Q: What does rev-vdW-DF2 give for the reaction IrO* → Ir* + O* on Ir(211) (remark: the barrier may be too low, as DFT didn't follow the whole path)?
A: The TS Ir···O distance (bond cleavage) is 2.99 Å, the magnitude of the imaginary frequency at the transition state in the rigid-slab approximation is 182 cm⁻¹, the net Bader charge of the adsorbate at the transition state is -0.77 e and the ZPE correction to Ea,fwd is -0.02 eV.

Task: estimate the ωB97M-V//ωB97X-D3(BJ) result for the gas-phase dissociation Te(OH)(OEt)⁻ → Te(OH) + OEt⁻ (remark: not checked against measurements).
Answer: dissociation energy at 0 K 1.82 eV

Q: What does r2SCAN give for nitrogen at the Σ3 (111) coherent twin boundary with a [1-10] tilt axis in fcc rhodium (interstitial, 5.33 solute atoms per nm²) (remark: the solute's site lies off the boundary plane)?
A: The d_min(N-Rh) is 2.00 Å, the net Bader charge of the N solute atom is -0.90 e and the Δδn (normal expansion, relative to clean GB) is 0.32 Å.

Task: estimate the r2SCAN+rVV10 result for aluminum-doped Hf0.5Zr0.5O2 in the polar Pca2_1 phase, Al on 6.25% of cation sites with compensating V_O on 1.56% of O sites ((001) film at 0% biaxial strain, one quasi-random Hf15Zr15Al2O63 cell).
Answer: mean Bader charge on Al atoms 2.59 e, mean Bader charge on Hf atoms 2.73 e, mean Bader charge on Zr atoms 2.69 e and mean Bader charge on O atoms -1.37 e

Task: estimate the r2SCAN + T-matrix and Boltzmann transport result for a Mo substitutional on Ga in ZB gallium monoarsenide (charge +1, 2 unpaired electrons, no free-carrier scattering, 1e20 defects/cm³) (remark: this method missed its lab check on dopants that give free carriers; the defect's scattering is probably a little low; leaves out scattering by the defect's spin or reorientation).
Answer: lattice thermal conductivity κL at 200 K 47.0 W m⁻¹ K⁻¹, lattice thermal conductivity κL at 400 K 24.6 W m⁻¹ K⁻¹ and lattice thermal conductivity κL at 600 K 16.4 W m⁻¹ K⁻¹

Task: estimate the rev-vdW-DF2 result for C2 adsorbed on Si-terminated tetragonal MoSi2(112).
Answer: q_Bader(ads) -2.35 e, work function shift on adsorption at 1 adsorbate per 1.24 nm² 0.05 eV and highest harmonic vibrational frequency of the adsorbate 1274 cm⁻¹

Q: What does r2SCAN+rVV10 give for beryllium-doped tetragonal ZrO2 (space group P42/nmc) with Be on 3.12% of its cation sites and compensating vacancies on 1.56% of its O sites (clamped to the polar phase's (001) plane at 0% biaxial strain, in its own lowest orientation, one quasi-random Zr31BeO63 cell) (remark: the tetragonal cell is distorted, and is tetragonal only on average)?
A: The V/N_cation is 33.92 Å^3 and the average biaxial film stress σf (compressive negative) is 2.1 GPa.

Task: estimate the r2SCAN on HSE06 geometries result for N on a lattice site complexed with Au on a lattice site in diamond cubic elemental silicon (charge -1, spin 1/2, about Cs symmetry, nucleus: Si with 4 Si at 2.36 to 2.37 Å, 5.9 Å from the atom with the most spin, mean of 2 alike) (remark: the isotropic part lacks core polarization).
Answer: A_iso(²⁹Si) -35.8 MHz and silicon-29 dipolar hyperfine coupling constant (A∥ − A_iso)/2 -4.11 MHz

Task: estimate the r2SCAN result for a Ba substitutional on Al in alpha-aluminium oxide (charge -1, Ba relaxed off the site).
Answer: distance of the barium atom from its nominal lattice position 0.61 Å

Q: What does transition-state theory on rev-vdW-DF2//r2SCAN+rVV10 give for trihydrido(trimethylamine)aluminium adsorbed on bare Cu(111) (0.88 nm² cell, gas at 10 Pa) (remark: this method missed its lab check on desorption)?
A: The base-10 logarithm of the equilibrium fractional coverage of the intact adsorbate at 250 °C, without reactions is -0.1.

Q: What does HSE06 on r2SCAN geometries give for an O atom (of a hydroxyl; neighbours Zn at 2.07 Å (which has 4 O), In at 2.12 Å (5 O); H at 0.974 Å; 0.97 Å from the defect) at interstitial H (charge +1; as a hydroxyl; nearest metals Zn at 2.4 Å, Zn at 2.5 Å, In at 2.6 Å, Ga at 2.6 Å and In at 2.7 Å) in amorphous In-Ga-Zn-O (In:Ga:Zn = 1:3:2) (remark: such values missed their lab check; a learned potential made the glass)?
A: The ¹⁷O C_Q is -5.54 MHz and the quadrupolar asymmetry parameter ηQ is 0.35.

Task: estimate the r2SCAN + T-matrix and Boltzmann transport result for Nb on Si's site in 4H-SiC (space group P63mc) (4H polytype, quasi-cubic (k) Si site, charge +1, no free-carrier scattering, 1e20 defects/cm³) (remark: this method missed its lab check on dopants that give free carriers; the defect's scattering is probably a little low).
Answer: average inverse relaxation time for phonon-defect scattering at 2 THz (force-constant change ΔK only) 0.24 ns⁻¹, average inverse relaxation time for phonon-defect scattering at 3 THz (force-constant change ΔK only) 1.3 ns⁻¹, average inverse relaxation time for phonon-defect scattering at 4 THz (force-constant change ΔK only) 4.4 ns⁻¹, average inverse relaxation time for phonon-defect scattering at 6 THz (force-constant change ΔK only) 36 ns⁻¹, average inverse relaxation time for phonon-defect scattering at 8 THz (force-constant change ΔK only) 100 ns⁻¹ and average inverse relaxation time for phonon-defect scattering at 12 THz (force-constant change ΔK only) 36 ns⁻¹

Q: What does r2SCAN give for Ga on Zn's site next to a vacancy of In in InGaZnO4 (space group P2/m) (Ga and Zn ordered in rows, charge -2, on the In site with 6 O at 2.15 to 2.21 Å) (remark: such values missed their lab check, which had only other elements)?
A: The initial-state Ga 2p core-level binding energy shift relative to the pristine crystal for an atom 1.8 Å from the defect center is -0.30 eV, the initial-state In 3d core-level binding energy shift relative to the pristine crystal for an atom 2.9 Å from the defect center is -0.84 eV, the In 3d core-electron binding energy shift ΔCEBE referenced to defect-free bulk (initial-state model, mean of 2 atoms at a distance of 3.6 Å from the defect centre) is -0.84 eV and the In 3d core-electron binding energy shift ΔCEBE referenced to defect-free bulk (initial-state model, mean of 2 atoms at a distance of 4.4 Å from the defect centre) is -0.97 eV.

Q: What does r2SCAN+rVV10 give for the (-111) surface of monoclinic HfO2, bare at first, then loaded with 10.7 HF per nm² (1.31 nm² cell) (remark: a rebuilt layer, which a real surface needn't reach)?
A: The change in the vacuum level from the unmodified surface, with potentials aligned deep in the slab is 0.52 eV.

Task: estimate the ωB97M-V//ωB97X-D3(BJ) result for the gas-phase ion-pair formation e⁻ + AlH2(OMe) → AlH2⁺ + OCH3⁻ + e⁻ (remark: not checked against measurements).
Answer: 0 K thermochemical limit for the reaction 10.46 eV

Q: What does r2SCAN+rVV10 give for the reaction O-H* + Ti(NMe2)4 → O-Ti(NMe2)3* + HNMe2 (first ligand exchange) on a-Ta2O5 with 4.7 OH/nm² (1.27 nm² cell) (remark: this method missed its lab check on barriers; no saddle was found; one patch of a glass that a learned potential made; the barrier from the intact adsorbed state is unknown)?
A: The Ea from the start of the path is 0.00 eV and the energetic span δE, max(Ej − Ei) with state j after state i, desorption included is 0.46 eV.